Calculated properties

[LAK on r2SCAN geometries] amorphous InGaZnO4 cooled from the melt at 270 K/ps, O atom (bonded to 2 In and 1 Ga; to 2 In, 1 Ga and 1 Zn without the defect; 2.64 Å from the defect) at an O vacancy holding one H (charge -1; as H on metal; the missing O was bonded to 1 In, 1 Ga and 1 Zn; nearest metals Zn at 1.6 Å, In at 2.0 Å, Ga at 2.5 Å, Zn at 3.1 Å and Zn at 3.5 Å) (remark: such values missed their lab check; a learned potential made the glass; it may ionize in a larger cell; metals trap two of the electrons, and in HSE06 such forms are almost never as stable as charge +1; includes a lasting rearrangement of the glass): ¹⁷O QCC (C_Q) = -2.52 MHz